Calculated properties

With HSE06 hybrid DFT, we obtain for Te on As's site next to a vacancy of Al in zinc-blende AlAs (F-43m) (remark: another spin is within 0.1 eV) a magnetic moment (q = +1) of 1 μ_B and a magnetic moment (q = 0) of 2 μ_B.
Calculations on the (010) surface of Pd5Se (C2/m) (ending in Pd5Se over Pd5Se) with r2SCAN meta-GGA yield an outward relaxation of surface Se atoms relative to the slab center of 0.04 angstrom.
With r²SCAN with HSE06 band edges, we obtain for an Al_Mg center in magnesium orthotitanate (P4_122) (Wyckoff position 4a (0, 0.25, 0)) (remark: further charges may be stable) an E_ZPL (hole capture, initial charge 0) of 4.01 eV, an E_rel (h⁺ capture at q = 0) of 0.99 eV, a mean energy of the phonons coupled to hole capture by a centre of charge 0 of 75 meV, a S (Huang–Rhys, lower bound) for h⁺ capture at q = 0 of 13.2, a classical energy barrier for hole capture by multiphonon emission at charge 0 of 2.30 eV and a photoluminescence peak energy for radiative recombination of a valence-band hole with the defect in charge state 0 of 3.02 eV.
Calculations on a Se_Si center in silicon diselenide (I4/mcm) with r²SCAN+rVV10 with HSE06 band edges (remark: further charges may be stable) yield an E_ZPL (hole capture, initial charge -1) of 1.64 eV, an E_rel (h⁺ capture at q = -1) of 0.82 eV, a mean energy of the phonons coupled to hole capture by a centre of charge -1 of 14 meV, a S (Huang–Rhys, lower bound) for h⁺ capture at q = -1 of 60.5, a classical energy barrier for hole capture by multiphonon emission at charge -1 of 0.20 eV and a photoluminescence peak energy for radiative recombination of a valence-band hole with the defect in charge state -1 of 0.82 eV.
Calculations on Si on Ga's site in Ag2GaBO4 (I-4) (in equilibrium with the phases into which the crystal would decompose) with r²SCAN with HSE06 band edges yield a defect formation energy of the +1 charge state for E_F at the valence band edge of -0.92 eV and a defect formation energy of the 0 charge state for E_F at the valence band edge of 1.12 eV.
Calculations on a Mg_Cu center in Ag3Cu3P2S8 (P1) (Wyckoff position 1a (0.49, 0.84, 0.25)) with HSE06 hybrid DFT (remark: further charges may be stable) yield a (-1/+1) thermodynamic transition level above the valence band edge of 2.17 eV and a (-1/+1) thermodynamic transition level below the conduction band edge of 0.16 eV.
With r²SCAN with HSE06 band edges, we obtain for a V_Si center in Cu2CdSiSe3S (Cm) (remark: further charges may be stable) a (+1/+2) thermodynamic transition level above the valence band edge of 0.52 eV, a (+1/+2) thermodynamic transition level below the conduction band edge of 1.16 eV, a (0/+1) thermodynamic transition level above the valence band edge of 0.78 eV and a (0/+1) thermodynamic transition level below the conduction band edge of 0.90 eV.
With r²SCAN+U, we obtain for the Y2CuFeO6(11-3) surface (P2_1/c) (O-terminated, with 3 O beneath) a specific surface energy of 1.38 J m⁻².